Computed values

1. scandium iridium silicide (ScIrSi2) in #62: r2SCAN meta-GGA shear modulus 102 GPa, Young's modulus 253 GPa
2. ordered BeTe0.5Se0.5 in #122: r2SCAN meta-GGA shear modulus 49 GPa, Young's modulus 119 GPa
3. erbium palladium sulfide (ErPd3S4) in #223: r2SCAN meta-GGA shear modulus 27 GPa, Young's modulus 76 GPa
4. CrCa16Si7O32 in #1: r2SCAN meta-GGA shear modulus 54 GPa, Young's modulus 139 GPa
5. Mg36Ir17Au in P4/mmm: r2SCAN meta-GGA shear modulus 53 GPa, Young's modulus 131 GPa
6. ordered Zr0.25Ti0.75 in #194: r2SCAN meta-GGA shear modulus 46 GPa, Young's modulus 120 GPa
7. scandium titanium nitride (Sc2TiN) in #71: r2SCAN meta-GGA shear modulus 52 GPa, Young's modulus 133 GPa
8. AgC6N5H4 in #2: r2SCAN+rVV10 shear modulus 8 GPa, Young's modulus 22 GPa